DFT results

wet-chemical oxidation of the Ge-H bond in GeH(GeH₃)(OH)-H (cluster model for Ge) with aqueous PAA (peracetic acid), concerted oxidation with 3 additional explicit waters, etchant concentration 1 mol L⁻¹ / ωB97M-V/C-PCM//B3LYP-D4 (remark: this method missed its lab check; B3LYP-D4 and ωB97M-V disagree, so the saddle may be misplaced; probably too high, as this functional overestimates saddles with a long O-O bond; ωB97M-V's barriers for Ge and SiGe are far above those from measured etch rates) / overall free-energy barrier ΔG‡ (25 °C, largest climb from the reactants or any earlier minimum): 131.1 kJ/mol / log₁₀(k_TST/s⁻¹) per bond (25 °C, [etchant] = 1 M): -10.2
the aqueous cleavage of the Ge-Si bond of GeH(SiH3)2-SiH3 (a cluster model of SiGe) by water, 3 further explicit waters, in pure water, direct path with no adduct / ωB97M-V/SMD//B3LYP-D4 (remark: this method missed its lab check; ωB97M-V's barriers for Ge and SiGe are far above those from measured etch rates) / overall free-energy barrier ΔG‡ (25 °C, largest climb from the reactants or any earlier minimum): 200.9 kJ/mol / log10 of the Eyring rate constant per bond (s⁻¹) in pure water at 25 °C: -22.4
aqueous cleavage of the Si-O bond of Si(CH2SiH3)(OH)2-OSiH3 (a cluster model of a low-k film or a silane's monolayer) by HF with H3O⁺, extra explicit H2O: 3, etchant: 1 mol/L, preassociated, mechanism: associative, path: alternative to lowest found / r2SCAN-D4/SMD//B3LYP-D4 (remark: this method missed its lab check) / overall free-energy barrier ΔG‡ (25 °C, largest climb from the reactants or any earlier minimum): 64.1 kJ/mol
Si–O bond cleavage in Si(OH)₃-OSi(OH)₃ (a cluster model of SiO₂) by OH⁻ in aqueous solution, with 4 extra explicit water molecules and 1 M etchant, via an associative route / ωB97M-V/SMD//B3LYP-D4 (remark: this method missed its lab check) / overall free-energy barrier ΔG‡ (25 °C, largest climb from the reactants or any earlier minimum): 65.3 kJ/mol / log₁₀(k_TST/s⁻¹) per bond (25 °C, [etchant] = 1 M): 1.3 / log_10 of the per-bond second-order Eyring rate constant (M⁻¹ s⁻¹) at 25 °C in the dilute limit: 8.0
aqueous oxidation of the Si-H bond of Si(OH)-H on an edge of a ten-atom cage cut from silicon and capped with H, as on a (100) face (a cluster model of silicon) by HO2⁻, microsolvated by 3 additional H2O, c(etchant) = 1 mol/L, oxidation in multiple steps / ωB97M-V/SMD//B3LYP-D4 (remark: this method missed its lab check; probably too high, as this functional overestimates saddles with a long O-O bond) / overall free-energy barrier ΔG‡ (25 °C, largest climb from the reactants or any earlier minimum): 61.2 kJ/mol / log₁₀(k_TST/s⁻¹) per bond (25 °C, [etchant] = 1 M): 2.1 / log_10 of the per-bond second-order Eyring rate constant (M⁻¹ s⁻¹) at 25 °C in the dilute limit: 4.2
Si–O bond cleavage in Si(OH)₂F-OSi(OH)₃ (a cluster model of SiO₂) by OH⁻ in aqueous solution, 1 further explicit water, etchant at 1 mol/L, associative path / r2SCAN-D4/SMD//B3LYP-D4 (remark: this method missed its lab check; with so few waters the separated reactants lie too high, so the etchant seems too reactive) / overall free-energy barrier ΔG‡ (25 °C, largest climb from the reactants or any earlier minimum): 43.8 kJ/mol / log₁₀(k_TST/s⁻¹) per bond (25 °C, [etchant] = 1 M): 5.1
rupture of the Si–O bond of the HSQ model compound SiH(OSiH₃)₂–OSiH₃ by the OH⁻ anion in aqueous media, with 3 extra explicit water molecules and 1 M etchant, via an associative route / ωB97M-V/C-PCM//B3LYP-D4 (remark: this method missed its lab check) / overall free-energy barrier ΔG‡ (25 °C, largest climb from the reactants or any earlier minimum): 39.7 kJ/mol / log₁₀(k_TST/s⁻¹) per bond (25 °C, [etchant] = 1 M): 5.8
Si–O cleavage reaction Si(CH₃)₃–OSiH₃ + H2O in aqueous solution (ethylenediamine-assisted, cluster model of low-k OSG), with 3 extra explicit water molecules and 1 M etchant, via an associative route / r2SCAN-D4/SMD//B3LYP-D4 (remark: this method missed its lab check) / overall free-energy barrier ΔG‡ (25 °C, largest climb from the reactants or any earlier minimum): 85.3 kJ/mol / log₁₀(k_TST/s⁻¹) per bond (25 °C, [etchant] = 1 M): -2.2